Simulation summary

r²SCAN molecular dynamics predicts that the recoil ejection of Al from the surface of clean amorphous Al2O3 surface (Al atom 1.23 Å below the topmost atom, with 4 Al-O bonds to the surface, 19.55 eV recoil along the outward surface normal, 1.11 nm² cell, 0 K, single trajectory) (remark: a learned potential made the glass) has a force pulling the Al back (at 41.75 fs) of 1.96 eV/Å, a force pulling the Al back (at 49.37 fs) of 1.59 eV/Å, a force pulling the Al back (at 59.38 fs) of 1.23 eV/Å, a force pulling the Al back (at 70.33 fs) of 0.89 eV/Å and a force pulling the Al back (at 80.11 fs) of 0.56 eV/Å.